Calculated properties

tetragonal Sc2TaNbGe2 [P-4m2], (001)-oriented surface, 14.7 Å thick layer
functional: r2SCAN
mean nearest-neighbour distance: 2.791 Å
slab thickness between the outermost nuclei: 12.33 Å
smallest interatomic separation: 2.774 Å

NiCuAl3, (11-20) thin film, t ≈ 8 Å, outermost Al atoms replaced with Mg
functional: PBEsol
mean nearest-neighbour distance: 2.439 Å
z_max − z_min of the atomic positions: 7.844 Å
nearest-neighbor distance between a substituted site and the rest of the film: 2.537 Å

hexagonal CaAuAs [P-6m2], (11-20)-oriented surface, 15.2 Å thick layer
functional: r2SCAN
mean nearest-neighbour distance: 2.701 Å
slab thickness between the outermost nuclei: 13.57 Å
smallest interatomic separation: 2.464 Å

monoclinic ordered In0.4Al0.6P [C2], (100)-oriented surface, 4.4 Å thick layer
functional: PBEsol
mean nearest-neighbour distance: 2.458 Å
slab thickness between the outermost nuclei: 5.336 Å
smallest interatomic separation: 2.309 Å

cubic HfFe2Ge [Fm-3m], (110)-oriented surface, 4.2 Å thick layer
functional: PBEsol
mean nearest-neighbour distance: 2.449 Å
slab thickness between the outermost nuclei: 2.502 Å
smallest interatomic separation: 2.448 Å

tetragonal NiAu4Zn3 [P4/mmm], (110)-oriented surface, 8.8 Å thick layer
functional: r2SCAN
mean nearest-neighbour distance: 2.641 Å
slab thickness between the outermost nuclei: 6.886 Å
smallest interatomic separation: 2.568 Å

monoclinic TaMoSe4 [Pm], atomically thin sheet, thickness of 2 layers
functional: r2SCAN+D3(BJ)
mean nearest-neighbour distance: 2.549 Å
z_max − z_min of the atomic positions: 9.722 Å
mean interlayer distance: 6.385 Å

rhombohedral PdPt2Sb2 [R-3m], (11-20)-oriented surface, 8.0 Å thick layer
functional: r2SCAN
mean nearest-neighbour distance: 2.601 Å
slab thickness between the outermost nuclei: 6.295 Å
smallest interatomic separation: 2.564 Å

tetragonal SrZn2GeSi [I4mm], (100)-oriented surface, 6.5 Å thick layer
functional: r2SCAN
mean nearest-neighbour distance: 2.646 Å
slab thickness between the outermost nuclei: 4.580 Å
smallest interatomic separation: 2.445 Å

cubic HoSb [Fm-3m], (110)-oriented surface, 4.3 Å thick layer
functional: PBEsol
mean nearest-neighbour distance: 3.017 Å
slab thickness between the outermost nuclei: 2.727 Å
smallest interatomic separation: 3.017 Å

trigonal Pt4Cu3Al3 [P3m1], (11-20)-oriented surface, 8.3 Å thick layer
functional: r2SCAN
mean nearest-neighbour distance: 2.483 Å
slab thickness between the outermost nuclei: 6.437 Å
smallest interatomic separation: 2.440 Å

rhombohedral LaIr2PdAl4 [R-3m], (10-10)-oriented surface, 6.1 Å thick layer
functional: r2SCAN
mean nearest-neighbour distance: 2.515 Å
slab thickness between the outermost nuclei: 7.322 Å
smallest interatomic separation: 2.400 Å

trigonal MgY2Rh3 [P-3m1], (10-10)-oriented surface, 12.1 Å thick layer
functional: r2SCAN
mean nearest-neighbour distance: 2.757 Å
slab thickness between the outermost nuclei: 10.87 Å
smallest interatomic separation: 2.645 Å

Sb2Te5 [C2/m], sheet, 2 layers
functional: rVV10
mean nearest-neighbour distance: 2.952 Å
z_max − z_min of the atomic positions: 11.42 Å
mean interlayer distance: 7.016 Å

tetragonal Rh5Al [P4/mmm], (110)-oriented surface, 7.7 Å thick layer
functional: r2SCAN
mean nearest-neighbour distance: 2.542 Å
slab thickness between the outermost nuclei: 6.336 Å
smallest interatomic separation: 2.456 Å

orthorhombic Ga3NPAs [Imm2], (100)-oriented surface, 7.4 Å thick layer
functional: HSE06
mean nearest-neighbour distance: 2.148 Å
slab thickness between the outermost nuclei: 6.140 Å
smallest interatomic separation: 1.914 Å

orthorhombic Sr2GeN2 [Cmce], (110)-oriented surface, 9.7 Å thick layer
functional: r2SCAN
mean nearest-neighbour distance: 2.123 Å
slab thickness between the outermost nuclei: 9.073 Å
smallest interatomic separation: 1.823 Å

tetragonal AmOCl [P4/nmm], (101)-oriented surface, 6.8 Å thick layer
functional: PBEsol
mean nearest-neighbour distance: 2.403 Å
slab thickness between the outermost nuclei: 5.655 Å
smallest interatomic separation: 2.106 Å

rhombohedral MnFe4 [R-3m], (0001)-oriented surface, 4.0 Å thick layer
functional: PBEsol
mean nearest-neighbour distance: 2.268 Å
slab thickness between the outermost nuclei: 3.016 Å
smallest interatomic separation: 2.239 Å

hexagonal SrZnOTe [P6_3mc], (11-20)-oriented surface, 8.3 Å thick layer
functional: HSE06
mean nearest-neighbour distance: 2.156 Å
slab thickness between the outermost nuclei: 7.173 Å
smallest interatomic separation: 1.836 Å

hexagonal NbNi2 [P6_3/mmc], (10-10)-oriented surface, 12.3 Å thick layer
functional: r2SCAN
mean nearest-neighbour distance: 2.454 Å
slab thickness between the outermost nuclei: 11.09 Å
smallest interatomic separation: 2.285 Å

orthorhombic SrZnGa [Imm2], (100)-oriented surface, 4.6 Å thick layer
functional: r2SCAN
mean nearest-neighbour distance: 2.777 Å
slab thickness between the outermost nuclei: 2.875 Å
smallest interatomic separation: 2.542 Å

V2CS2 [P-3m1], sheet, 3 layers
functional: r2SCAN+D3(BJ)
mean nearest-neighbour distance: 2.180 Å
z_max − z_min of the atomic positions: 21.99 Å
mean interlayer distance: 8.349 Å

Sr4PbS5 [I4/m], (110) surface, 6.7 Å film
functional: HSE06
mean nearest-neighbour distance: 2.874 Å
slab thickness between the outermost nuclei: 5.340 Å
smallest interatomic separation: 2.823 Å